DFT results

HSE06 predicts that Ca-Ti co-doped wurtzite GaN with 8.33% Ca and 8.33% Ti on the cation sites (zero stress, single Ga40Ca4Ti4N48 SQS, monodomain state) (remark: the same calculation in r2SCAN+rVV10 missed its lab check) has a piezoelectric constant d33 of 5.1 pm/V, a piezoelectric constant d31 of -1.9 pm/V, a piezoelectric constant d15 of -3.2 pm/V and a piezoelectric constant d33,f of a clamped film (along c) of 3.79 pm/V.
HSE06 gives a Si atom (bonded to 1 O at 1.63 Å and 2 Si at 2.31 Å; 0.0 Å from the defect's centre; 0.8 Å into the Si from the interface) at a Si dangling bond (backed by two Si and one O) (charge 0; spin moment 1 μB; 0.8 Å into the Si from the interface) in a stack of SiO2/Si(001) (biaxial strain: 1.5%, compressive) (remark: one small model of the interface) an intrinsic-atomic-orbital (IAO) charge of Si (ground state) of 0.55 e.
RPBE-D3//r2SCAN+rVV10 gives ZnEt2 adsorbed on fluorinated monoclinic ZrO2(-111), with 18.0 F per nm² (coverage 0.75 per nm², intact) (remark: not checked against measurements; the surface is metastable, as it has a lower form; a bond of the surface opens) an adsorption energy (negative if bound) of -0.52 eV.
PBEsol ΔSCF on r2SCAN+rVV10 geometries predicts that a surface Al atom (bonded to 6 Ru and Al, and to N and Si of the adsorbate; 0.2 Å above the adsorbate-free surface's top heavy atom) beside reacted SiH3(NEt2) (split into C4H11NSi (on Al and Ru) and 2 × H (on Ru)) on clean (110) surface of RuAl (1.00 nm⁻² coverage) (remark: its lab check passed, but had no case like this; its calibration, in a metal, may not carry over; other products may be lower) has a core-level Al 2p3/2 binding energy (from the Fermi level, calibrated to one measured line) of 72.30 eV.
LC-ωPBE-D3(BJ)/SMD//B3LYP-D4 gives the aqueous cleavage of the Si-O bond of SiF3-OSiH3 (a cluster model of SiO2) by water (helped by NH4⁺) (1 M etchant, 3 more waters treated explicitly, associative channel) (remark: this method missed its lab check) a Gibbs energy barrier at 25 °C (largest rise from the reactants or any minimum reached first) of 46.8 kJ/mol and a log10 of the Eyring rate per bond in s⁻¹ (25 °C, 1 mol/L of etchant) of 4.6.
r2SCAN on HSE06 geometries gives In replacing Si in 4H-carborundum (4H polytype, charge 0, spin 1/2, on the hexagonal site of Si, about C1 symmetry, nucleus: In with 4 C at 2.10 to 2.18 Å, part of the defect, 2.18 Å from the atom with the most spin) (remark: the isotropic part lacks core polarization) an isotropic ¹¹⁵In hyperfine coupling a of -214 MHz and an axial ¹¹⁵In hyperfine coupling b (A∥ = a + 2b) of 54.4 MHz.
r2SCAN+rVV10 predicts that the reaction Hf(MeCp)2Me2 → C14H19Hf* + H* (by C-H scission; Hf(MeCp)2Me2 = dimethylbis(methylcyclopentadienyl)hafnium) at a full inhibitor layer of aniline (bound by aniline → C6H6N* + ½ H2; 2.0 per nm²), less one molecule per cell, on clean W(110) (1.48 nm² of surface per supercell) (remark: not checked against measurements; an unconfirmed saddle) has a transition-state energy (relative to the separated reactants) of -1.10 eV, an activation barrier (from the adsorbed state) of 0.28 eV and a shift of the transition-state energy by the inhibitor (inhibited less uninhibited surface, each at its best site) of 1.50 eV.
r2SCAN molecular dynamics gives the As PKA in gallium monoarsenide (F-43m, no. 216) (T = 0 K, 144 atoms, CN = 4 (Ga), initial velocity along [0.32 -0.48 1], 26° off the PKA→bonded neighbor vector, impact parameter b = 1.1 Å to Ga 2.2 Å ahead) (remark: not checked against measurements; from the kinematics of one head-on collision with a free atom) a minimum Xe ion energy to give the threshold recoil (for any lasting damage) of 17.7 eV and a minimum electron energy to give the threshold recoil (for any lasting damage) of 402 keV.
scalar-relativistic CCSD(T) gives the isolated neutral Tc–Cd diatomic system (lowest-energy state found, classical scattering from the repulsive branch, as a function of c.m. collision energy) (remark: not checked against measurements; a point of its curve is missing) a momentum-transfer cross section (at 100 eV) of 5.13 Å², a momentum-transfer cross section (at 300 eV) of 3.21 Å², a momentum-transfer cross section (at 1000 eV) of 1.84 Å² and a momentum-transfer cross section (at 3000 eV) of 1.01 Å².
RPBE on r2SCAN+rVV10 geometries gives one Hf atom on free-standing monolayer 1T-PtSe2 with two Se vacancies, one in each face and as close as they can be (remark: not checked against measurements; a trap on the path costs more to leave) a barrier to pass through the sheet from where it lands of 1.06 eV.
RPBE//rev-vdW-DF2 predicts that Mo(CO)2(NO)* dissociation into Mo(CO)2* and NO* on Mo(321) (remark: the saddle has no imaginary mode on a rigid slab) has an activation barrier from the adsorbed reactant of 0.50 eV.
r2SCAN gives a-InGaZnO4:H_i (q = -1, hydroxyl site: O coordinated by Zn (1.97 Å), Zn (2.10 Å), In (2.18 Å), next O 1.71 Å away from H) (remark: a learned potential made the glass; this method's wavenumbers just missed their lab check) a harmonic O-H stretch wavenumber of 3134 cm-1, a O-H bond length of 0.993 Å and a Bader charge of H of 0.62 e.
PBEsol predicts that S substituting for Al at the coincidence interface of NiAl(110) with Si-terminated 3C-SiC(111) (one solute atom per 1.16 nm², matched at 10:14 surface cells, rotated by 10.9°, SiC strained by 1.4% and -0.6%) (remark: not checked against measurements; an idealized interface, with no sites tried inside the SiC) has a segregation energy from a substitutional site in bulk NiAl (negative if bound) (most stable site) of -1.60 eV.
PBE0-D3(BJ)//ωB97X-D3(BJ) gives the gas-phase dissociative electron attachment e⁻ + Ir(Me-amd)(CO)2 → Ir(Me-amd)(CO)⁻ (rearranged) + CO (Me-amd: N,N'-dimethylacetamidinato) (remark: not checked against measurements) a thermochemical threshold energy at 0 K of 1.76 eV.
HSE06 ΔSCF on r2SCAN+rVV10 geometries predicts that a C atom (in C4H13N2OZr; bonded to 3 H and N; C-N 1.47 Å; one of 3 alike) of the adsorbed product of the step O-Zr(NMe2)3* + H2O → O-Zr(NMe2)2(OH)* + HNMe2 (earlier: Zr(NMe2)4 binds at O-H and loses NMe2 as HNMe2) on hydroxylated α-cristobalite SiO2(101) (single silanols, 4.9 OH/nm²) (0.61 nm⁻² coverage) (remark: its lab check passed, but had no case like this; the product may have lower forms) has a core-level C 1s binding energy (from the vacuum level of the adsorbate-free surface, calibrated to one measured line) of 291.06 eV.
r2SCAN ΔSCF on r2SCAN+rVV10 geometries gives a C atom (bonded to 3 H and Si; one of 3 alike) of intact adsorbed SiHMe3 on bare α-Al2O3(0001) (coverage 0.73 per nm²) (remark: not checked against measurements; at best metastable, as a reacted form is lower) a core-level C 1s binding-energy shift (relative to C bonded to 3 H and Si in gaseous SiHMe3) of -0.31 eV, an initial-state part of the C 1s shift (relative to C bonded to 3 H and Si in gaseous SiHMe3) of 0.62 eV and a final-state (screening) part of the C 1s shift (relative to C bonded to 3 H and Si in gaseous SiHMe3) of -0.93 eV.
r2SCAN gives Si on Ga's site next to interstitial N in wurtzite GaN (P63mc) (charge 0, Cs symmetry, local vibrational mode: the 10th highest of 11, in a phonon gap) (remark: its lab check passed, but had no case like this) a harmonic wavenumber of 409 cm-1, a harmonic wavenumber (¹⁵N in place of ¹⁴N at the defect's N) of 407 cm-1 and a harmonic wavenumber (³⁰Si in place of ²⁸Si at the defect's Si) of 403 cm-1.
r2SCAN+rVV10 predicts that the reaction P-O + H2 → P-H + H-O of one molecule with one P-O bond in BPSG dielectric containing three boron and two phosphorus atoms per 14 silicon atoms (represented by Si28B6P4O75) (one site chosen for a low-lying TS, bond length 1.58 Å, attacked P neighbors: 4 O, leaving O neighbors: 1 P + 1 Si, P–O–Si angle: 122°) (remark: the glass is a bond-switching model; includes a settling of the glass itself) has a zero-point correction to the reaction energy (from the free gas and the empty glass) of 0.28 eV.
r2SCAN+rVV10 predicts that the reaction Si-H* + SiH2I2 → Si-I* + SiH3I on Si(100)-(2×1), with one H on each dimer atom (1.18 nm² cell) (remark: not checked against measurements) has a reaction energy (from the separated reactants to the adsorbed products) of -0.51 eV, a reaction energy (from the separated reactants to the separated products) of -0.25 eV and a desorption energy of the gaseous product of 0.26 eV.
RPBE//rev-vdW-DF2 predicts that the reaction TiF4* + AlCl3* → AlCl3F* + TiF3* on Al-terminated γ-TiAl(110) has an activation barrier from the separately adsorbed reactants of 0.97 eV.
HSE06 gives oxygen vacancy with incorporated chlorine near the interface between amorphous SiO2 and the amorphous InGaZnO4 beneath it (at a depth of 1.6 Å in amorphous SiO2 from interface 1) (remark: one site in one model; includes a wider rearrangement of the stack; not checked against measurements) a binding energy (positive if bound) relative to a free Cl atom (Fermi level at the VBM of amorphous InGaZnO4) of 0.87 eV, a binding energy (positive if bound) relative to a free Cl atom (Fermi level at mid-gap of amorphous InGaZnO4) of 2.18 eV and a binding energy (positive if bound) relative to a free Cl atom (Fermi level at the CBM of amorphous InGaZnO4) of 3.49 eV.
rev-vdW-DF2 with spin-orbit coupling gives a 5-layer stack of MoS2 in AbA BcB CbC BcB CaC stacking (stacking listed bottom to top, anions in uppercase) (remark: not checked against measurements) a mean electrostatic potential at layer 2's atoms minus layer 1's (from the bottom) of -53.0 mV, a mean electrostatic potential at layer 3's atoms minus layer 2's (from the bottom) of -1.5 mV, a mean electrostatic potential at layer 4's atoms minus layer 3's (from the bottom) of 0.2 mV and a mean electrostatic potential at layer 5's atoms minus layer 4's (from the bottom) of -69.8 mV.
DD-PBE0 gives interstitial molecular O2 in amorphous In-Ga-Zn-O with In:Ga:Zn of 10:1:1 (at a site next to a void, relaxing in charge state 0 to triplet O2 with one O not bonded to any metal and the other bonded to In at 2.43 Å, Fermi level at the CBM, relative to O2 gas) (remark: a learned potential made the glass; not checked against measurements, and a related check on crystals missed; without dispersion; one site in one model) a formation energy (charge 0) of 1.65 eV, a formation energy (charge -1) of 0.82 eV and a formation energy (charge -2) of 0.32 eV.
PBEsol gives a supported Al_2 cluster on a single layer of WS2 (most stable cluster geometry obtained, surface reaction not included) (remark: the same calculation in r2SCAN+rVV10 missed its lab check) a binding energy per atom against isolated adatoms (positive if bound) of 0.27 eV, an energy to detach one atom as an isolated adatom of 0.53 eV, an energy per atom relative to the bulk metal of 2.22 eV and a binding energy per atom against free atoms (positive if bound) of 1.59 eV.